aqueous complex formation ([Mn(H2O)6]^2+ + C2H6O7P2^2- = [Mn(C2H6O7P2)(H2O)4] + 2 H2O), ligand, in any protonation state: 1-hydroxyethane-1,1-diphosphonate by r²SCAN-D4/SMD//B3LYP-D4 with no outer waters (remark: the same calculation in ωB97M-V/SMD missed its lab check; the method's mean absolute error on like measurements is 8.8 log units) => base-10 logarithm of the binding constant K at 25 °C 14.8
complexation reaction [WOF3(OH)(H2O)] + HF ⇌ [WOF4(H2O)] + H2O in aqueous medium by ωB97M-V/SMD//B3LYP-D4 with no outer waters (remark: not checked against measurements, and ωB97M-V/SMD's mean absolute error on binding constants is 8.1 log units) => base-10 logarithm of the equilibrium constant at 25 °C 1.9, standard free energy of reaction (ΔG°_r, 25 °C) -11.0 kJ mol⁻¹
hydrogen interstitial (H_i) in a-In-Ga-Zn-O with In:Ga:Zn = 1:4:1, simulation cell of 174 atoms, sample ID 1 by r²SCAN (remark: a learned potential made the glass; not checked against measurements; the RPA puts such levels lower in energy) => depth of the (+1/-1) level below the conduction band edge with each charge state at its most stable site and only the hydride counted at -1 -0.47 eV, thermodynamic (+1/-1) level measured downwards from the conduction band minimum, with the site optimized separately for each charge state -0.47 eV
chlorinated monoclinic HfO2(-111), with 2.3 terminal Cl and 6.9 bridging Cl per nm², MoOCl4 adsorbed, 1.31 nm² cell by ωB97M-V//r²SCAN+rVV10 (remark: not checked against measurements; includes the strain of a crowded layer) => adsorption energy of the intact molecule, negative when bound -0.71 eV
amorphous indium-gallium oxide (2:1 In:Ga), In atom (bonded to 5 O; to 6 O without the defect; 2.43 Å from the defect) at an O vacancy (charge +2; the missing O was bonded to 1 In and 2 Ga; nearest metals Ga at 2.3 Å, Ga at 2.4 Å, In at 2.4 Å, Ga at 3.1 Å and Ga at 3.1 Å) by r²SCAN (remark: such values missed their lab check, which had only other elements; a learned potential made the glass; the structure isn't a minimum in HSE06; includes a lasting rearrangement of the glass) => ¹¹⁵In quadrupolar coupling constant C_Q 219 MHz, quadrupolar asymmetry parameter ηQ 0.39
interstitial B at the (112)[1-10] symmetric tilt grain boundary in C11b MoSi2, 1.22 solute atoms per nm² by GGA-PBEsol (remark: not checked against measurements) => energy of segregation from the same kind of site in bulk MoSi2 to the most stable site (negative if bound) -1.81 eV
RuCp2 adsorbed on bare β-Ga2O3(010), molecular adsorption, coverage 0.73 nm⁻² by ωB97M-V//r²SCAN+rVV10 (remark: not checked against measurements; the surface is metastable, as it has a lower form) => binding energy to the surface (negative if bound) -1.22 eV
monoclinic ZrO2 (P21/c), Cl on O's site next to a vacancy of O, charge -2, spin 1/2, on the O site with 4 Zr at a mean 2.21 Å and the O site with 3 Zr at a mean 2.09 Å, about C1 symmetry, nucleus: Zr with 6 O at 2.08 to 2.28 Å, 3.28 Å from the atom with the most spin by PBEsol on HSE06 geometries => net spin within the atom's Voronoi cell 0.098 electrons
H-passivated Ge(100)-2×1 with each dimer atom bonded to one H, reaction Ge-H* + SiH4 → Ge-SiH3* + H2, cell footprint 1.28 nm², gas pressure set to 10 Pa by transition-state theory on rev-vdW-DF2//r²SCAN+rVV10 (remark: not checked against measurements; other bonds change too) => decadic logarithm of the rate constant for release of the gaseous product from the surface in s⁻¹ at 250 °C 12.2
cleavage of hydrogen from surface-bound CHC, with C2 and H both staying adsorbed, on TaSi2(10-12) terminated by silicon by optB88-vdW//rev-vdW-DF2 (remark: the same calculation in rev-vdW-DF2 missed its lab check) => transition-state energy relative to the adsorbed reactant 1.75 eV
hcp Ru (20-21)[1-210] symmetrical tilt grain boundary containing O, at interstitial sites, 4.18 atoms nm⁻² of solute by r²SCAN => shortest O–Ru interatomic distance 2.06 Å, O solute Bader net charge -1.04 e, dilation normal to the GB plane relative to the clean GB 0.27 Å
gas-phase reaction Hf(CH3)2Cp2 + cyclo[NHSiH2NHSiH2] → Hf(cyclo[NSiH2NHSiH2])(CH3)Cp2 + CH4, second reactant: a molecular model of a silazane ring of two Si; surface modeled: silicon nitride by ωB97X-D3(BJ) => d(Hf–N) of the new bond in the first product 2.06 Å, Mayer bond order of the new Hf-N bond in the first product 0.97, Hirshfeld charge q(Hf) in the first product 0.56 e, new H–C bond length in the second product 1.10 Å, Mayer bond order between the newly bonded H and C atoms in the second product 1.00
molecular O2 at an interstitial site in a-InGaZnO4 with a reduced density of 5.24 g/cm³, void-adjacent site whose q = 0 configuration is triplet O2 with neither O metal-bound by HSE (remark: a learned potential made the glass; not checked against measurements, and a related check on crystals missed; one site in one model) => U_eff -0.17 eV
gas-phase ion-pair formation e⁻ + GaBr3(SMe2) → GaBr3⁻ + Me2S⁺ + e⁻ by B2GP-PLYP-D3(BJ)//ωB97X-D3(BJ) (remark: not checked against measurements) => thermodynamic energy threshold E_thr at 0 K 7.73 eV
SiOCH, modeled as methylated amorphous SiO2 with 2.8 Si-CH3 and 1.4 OH per nm², inhibitor layer of methoxytrimethylsilane (bound by SiMe3(OMe) + H* → SiC3H9* + CH4O), cell footprint 1.45 nm² by HSE06-D3(BJ)//r²SCAN+rVV10 (remark: r2SCAN+rVV10 missed its lab check on layers' densities and losses; another form might fill its gaps; one patch of a glass that a learned potential made; the slab may have a lower form; this layer may not form) => reaction energy per added molecule from 0 to 0.7 per nm² -0.59 eV, reaction energy per added molecule from 0.7 to 1.4 per nm² 0.71 eV
w-AlN:B with B at 6.25% of cation sites, cell and ions relaxed to zero stress, single Al45B3N48 SQS cell by LDA (remark: the same calculation in r2SCAN+rVV10 missed its lab check) => basal-plane high-frequency permittivity ε∞,11, 3 ∥ c 4.51, out-of-plane optical dielectric constant (parallel to c) 4.73
a-InGaZnO (In:Ga:Zn = 10:1:1), In atom (bonded to 6 O at 2.10 to 2.22 Å), defect-free quenched configuration #4 by HSE06 on r²SCAN geometries (remark: such values missed their lab check, which had only other elements; a learned potential made the glass) => ¹¹⁵In quadrupolar coupling constant C_Q 155 MHz
SiHF2* ⟶ SiF2* + H* at the Ni-terminated (100) facet of δ-phase Ni2Si (lattice constants b < a < c) by RPBE//rev-vdW-DF2 (remark: the top lies below the separated reactants or products) => transition-state energy relative to the adsorbed reactant 0.30 eV
porous OSG (SiCOH) with CH3/Si = 2/3 (Si27C18O45H54 cell), one H2O molecule by transition-state theory on rev-vdW-DF2 on r²SCAN+rVV10 geometries (remark: the same calculation in r2SCAN+rVV10 missed its lab check on average over such films; the glass is a bond-switching model; may hold only below about 10^5 Pa; uncertain by an order of magnitude or more; a real film may be far more permeable; in some cells one of the path's saddles is unconfirmed, so the barrier may be too low, or a lower path may be missing) => 5-cell median of log₁₀ permeability at 25 °C in the dilute limit, with permeability in mol·m/(m²·s·Pa) -11.2
a-InGaZnO (In:Ga:Zn = 4:2:3), In atom (neighbours O at 2.09, 2.11, 2.15, 2.17 and 2.23 Å; nearest metal Ga at 3.09 Å; 3.63 Å from the defect) at interstitial H (charge 0; as H on metal; nearest metals Zn at 1.7 Å, In at 2.4 Å, Zn at 3.0 Å, In at 3.2 Å and Zn at 3.2 Å) by r²SCAN (remark: a learned potential made the glass; the structure isn't a minimum in HSE06; this form is never the stable one in HSE06) => site-projected s spin magnetisation (PAW sphere) -0.001 electrons, p-projected spin density integrated over the atomic PAW sphere -0.001 electrons, d-orbital spin population in the atom's PAW sphere 0.001 electrons
In1 N1, tungsten interstitial defect by r²SCAN (remark: the guest may have taken a host atom's site) => net atomic charge of W from Bader analysis, defect charge state +6 2.43 e
diffusion of the Si self-interstitial along the coincidence interface of Si-terminated CoSi2(111) with N-terminated wurtzite AlN(000-1), 9:13 coincidence cell, rotation angle 13.9°, AlN strained by 0.7% and 0.7% by r²SCAN (remark: this method missed its lab check; an idealized interface; the defect's lowest form includes an antisite, and might come apart) => segregation energy referenced to the identical defect in bulk CoSi2 (negative values favor segregation) -1.83 eV
β-Ta2H, crystal structure from r²SCAN, cell edges a, b, c in order of increasing length by r²SCAN => ⟨vF⟩ 6.58 ×10⁵ m/s
brookite (TiO2)_16 cell with 1 O missing and 1 Zn occupying Ti positions, most stable of the configurations tested, unstressed by LDA (remark: the same calculation in r2SCAN+rVV10 missed its lab check; these methods wrongly put other TiO2 phases below rutile; the brookite cell's phonons weren't tested) => ΔE vs. rutile -19.4 meV per formula unit
amorphous In-Ga-Zn oxide (In:Ga:Zn = 3:1:1), Ga atom (bonded to 4 O; 3.23 Å from the defect) at interstitial H (charge -1; as H on metal; nearest metals In at 1.9 Å, In at 1.9 Å, Ga at 2.7 Å, Zn at 3.0 Å and Zn at 3.0 Å) by r²SCAN (remark: such values missed their lab check; a learned potential made the glass; usually not the lowest form at this charge; includes a lasting rearrangement of the glass) => nuclear quadrupole coupling constant C_Q of ⁷¹Ga -19.5 MHz, quadrupolar asymmetry parameter ηQ 0.18
Y-doped, O-deficient Pca2_1 HfO2 with Y on 6.25% of cation sites and O vacancies on 1.56% (charge-compensating) plus 1.56% (uncompensated) of the O sites, 0 GPa, Hf30Y2O62 quasirandom supercell, single configuration, single domain, 1-axis on the long axis, 3-axis on the polarization vector as defined from cubic fluorite by r²SCAN+rVV10 => clamped-ion piezoelectric constant e33 0.57 C m⁻², internal-strain term of e33 -1.99 C m⁻², C33 at fixed internal atomic coordinates 437 GPa
cubic AlP, zinc-for-aluminum substitution, -1 charge state, 1 × 10²⁰ defects per cm³, excluding phonon scattering by free carriers by PBEsol (partly with r²SCAN force constants) + T-matrix and Boltzmann transport (remark: the same calculation in r2SCAN missed its lab check on dopants that give free carriers; the defect's scattering is probably a little low) => kL (T = 300 K, boundary scattering length 20 nm) 9.65 W m-1 K-1, kL (T = 300 K, boundary scattering length 100 nm) 19.1 W m-1 K-1, kL (T = 300 K, boundary scattering length 1000 nm) 32.5 W m-1 K-1
an extra Ru atom in amorphous Al3O3N, charge +3, Fermi level at mid-gap, mean over cells' lowest sites by DD-PBE0 on r²SCAN geometries (remark: not checked against measurements; a learned potential made the glass) => insertion energy relative to an isolated Ru atom -1.49 eV
Hf0.5Zr0.5O2:Sc (Pca2₁, 6.25% cation-site substitution, 1.56% of O sites vacant for charge balance), (001)-oriented film at +1% biaxial strain, single Hf15Zr15Sc2O63 special quasirandom structure by GGA-PBEsol (remark: not checked against measurements) => a lattice parameter 5.285 Å, cell parameter b 5.084 Å, c-axis lattice parameter 5.035 Å
pair of neutral Rb and Zr atoms in vacuum, lowest-energy electronic solution found, classical scattering integral over the repulsive part of the pair potential, energy as ECM by scalar-relativistic MP2 (remark: not checked against measurements) => σm at 100 eV 5.10 Å², σm at 300 eV 3.10 Å², σm at 1000 eV 1.61 Å², σm at 3000 eV 0.839 Å²
RuCl4 + SiCl3 → RuCl3 + SiCl4 (abstraction, gas phase) by r²SCAN-D4//ωB97X-D3(BJ) (remark: the same calculation in ωB97M-V missed its lab check on transition metals' reaction enthalpies; a ground state's spin is unsure) => molar reaction enthalpy ΔrH at T = 298 K -191.8 kJ mol⁻¹
gas-phase ion-pair dissociation e⁻ + (SiH3)2O → SiH2(OSiH3)⁺ + H⁻ + e⁻ by PBE0-D3(BJ)//ωB97X-D3(BJ) (remark: not checked against measurements) => thermodynamic energy threshold E_thr at 0 K 10.33 eV